Calculated properties

| Compound | Case | Functional | Remark | Result |
|---|---|---|---|---|
| dissociation of SiI3N(C(CH3)(NCH(CH3)2))(CH(CH3)2)* into iPr-amd* and SiI3* on Si-terminated CoSi2(111) | iPr-amd: N,N'-diisopropylacetamidinate | harmonic transition-state theory on r2SCAN+rVV10//rev-vdW-DF2 | the same calculation in rev-vdW-DF2 missed its lab check on barriers | log10 of the backward rate constant in site⁻¹ s⁻¹ at 300 °C and unit coverages -26.6; base-10 logarithm of the reactive sticking coefficient at 300 °C -22.4 |
| the reaction NbF* + H* → Nb* + HF* on Si-terminated NbSi2(10-12) | - | harmonic transition-state theory on rev-vdW-DF2 | this method missed its lab check on barriers; the surface itself rearranges; only an estimate, as no saddle converged | log10 of the backward rate constant in site⁻¹ s⁻¹ at 300 °C and unit coverages 13.1 |
| the reaction Al(CH3CH(CH2)CH3)2* + TaCl5* → Al(CH3CH(CH2)CH3)2Cl* + TaCl4* on Al-terminated Al3Ta(110) | - | harmonic transition-state theory on r2SCAN+rVV10//rev-vdW-DF2 | the same calculation in rev-vdW-DF2 missed its lab check on barriers; a pose with a barely broken bond is lower; the program warned about an electronic state | log10 of the backward rate constant in site⁻¹ s⁻¹ at 300 °C and unit coverages -1.7 |
| CCCC(a) → CCC(a) + C(a), Al3Sc(111), Al/Sc termination | - | harmonic transition-state theory on optB88-vdW//rev-vdW-DF2 | the same calculation in rev-vdW-DF2 missed its lab check on barriers; an adsorbed atom has sunk below the surface | log10 of the backward rate constant in site⁻¹ s⁻¹ at 300 °C and unit coverages -4.2 |
| surface reaction Al(CH3)3I_ads → Al(CH3)3_ads + I_ads on single-crystal Mo(110) | - | harmonic transition-state theory on rev-vdW-DF2 | this method missed its lab check on barriers; further bonds break past the saddle | log10 of the backward rate constant in site⁻¹ s⁻¹ at 300 °C and unit coverages 3.4 |
| the reaction SiI(CH3)2* → Si(CH3)2* + I* on Cu(111) | - | harmonic transition-state theory on rev-vdW-DF2 | this method missed its lab check on barriers | log10 of the backward rate constant in site⁻¹ s⁻¹ at 300 °C and unit coverages 11.5 |
| TiSi2(111) surface reaction SiH3Cl* → SiH2Cl* + H* (C54 structure, Si-terminated slab, 17.6 at./nm² of preadsorbed Ti) | 1.36 nm² cell | harmonic transition-state theory on r2SCAN+rVV10//rev-vdW-DF2 | the same calculation in rev-vdW-DF2 missed its lab check on clean surfaces' barriers; the program warned about an electronic state; an adsorbed state may be short-lived; the path may rise further; only an estimate, as no saddle converged; may be too fast, as any rise to the separated fragments isn't counted; a reactant or product has no intact minimum; further bonds break past the saddle | log10 of the backward rate constant in site⁻¹ s⁻¹ at 300 °C and unit coverages -14.5 |
| reaction SiI* → I* + Si* on Si-terminated hexagonal MoSi2(10-11) | - | harmonic transition-state theory on optB88-vdW//rev-vdW-DF2 | the same calculation in rev-vdW-DF2 missed its lab check on barriers; the surface itself rearranges; the barrier may be too low, as DFT didn't follow the whole path | log10 of the backward rate constant in site⁻¹ s⁻¹ at 300 °C and unit coverages 6.4 |
| the reaction I2* → 2 I* on Si-terminated TaSi2(10-12) | - | harmonic transition-state theory on optB88-vdW//rev-vdW-DF2 | the same calculation in rev-vdW-DF2 missed its lab check on barriers; the surface itself rearranges; the saddle is mainly another motion than the bond's breaking | log10 of the backward rate constant in site⁻¹ s⁻¹ at 300 °C and unit coverages -9.5 |
| step in which adsorbed AlI3 and adsorbed CuI react to give adsorbed AlI4 and adsorbed Cu on Al-terminated θ-CuAl2(001) | - | harmonic transition-state theory on rev-vdW-DF2 | this method missed its lab check on barriers; an adsorbate has partly split; the surface itself rearranges; further bonds break past the saddle | log10 of the backward rate constant in site⁻¹ s⁻¹ at 300 °C and unit coverages 6.3 |
| dissociation of Ta(NH)Cl4* into Ta(NH)Cl3* and Cl* on N-terminated ε-TaN(10-11) | - | harmonic transition-state theory on rev-vdW-DF2 | this method missed its lab check on barriers; the path may not begin at the reactant's pose | log10 of the backward rate constant in site⁻¹ s⁻¹ at 300 °C and unit coverages 1.1 |
| decomposition of surface-bound SiH4 to surface-bound SiH3 and H on Ru(0001) with 11.8 coadsorbed Si atoms per nm² | 1.02 nm² cell | harmonic transition-state theory on RPBE//rev-vdW-DF2 | the surface itself rearranges; the layer rearranges into a lower form than its reference; the layer has a lower arrangement that the search missed | log10 of the backward rate constant in site⁻¹ s⁻¹ at 300 °C and unit coverages -1.4 |
| dissociation of adsorbed SiH3CH3 to adsorbed SiH2CH3 and H on Sc/Si-terminated ScSi(010) (unit cell with c < a < b) | - | harmonic transition-state theory on RPBE//rev-vdW-DF2 | the program warned about an electronic state | log10 of the backward rate constant in site⁻¹ s⁻¹ at 300 °C and unit coverages 8.5 |
| surface reaction Rh(CH2CHCH2)3_ads → Rh(CH2CHCH2)2(CH2CHCH)_ads + H_ads on single-crystal Rh(111) | - | harmonic transition-state theory on RPBE//rev-vdW-DF2 | it probably has a faster way to split | log10 of the backward rate constant in site⁻¹ s⁻¹ at 300 °C and unit coverages -3.5; base-10 logarithm of the reactive sticking coefficient at 300 °C -12.3 |
| SiI2* → SiI* + I* on Si-terminated TiSi(210) (b < c < a) | - | harmonic transition-state theory on r2SCAN+rVV10//rev-vdW-DF2 | the same calculation in rev-vdW-DF2 missed its lab check on barriers | log10 of the backward rate constant in site⁻¹ s⁻¹ at 300 °C and unit coverages 12.3; base-10 logarithm of the reactive sticking coefficient at 300 °C 0.0 |
| SiCl3CH3(a) → SiCl2CH3(a) + Cl(a) on CoSi(100)-Co/Si | - | harmonic transition-state theory on RPBE//rev-vdW-DF2 | DFT didn't follow the whole path | log10 of the backward rate constant in site⁻¹ s⁻¹ at 300 °C and unit coverages 1.5; base-10 logarithm of the reactive sticking coefficient at 300 °C -11.3 |